Simulation summary

[PBEsol] AlIn2GaTeSeS2 (space group Pm): formation energy = -0.45 eV/atom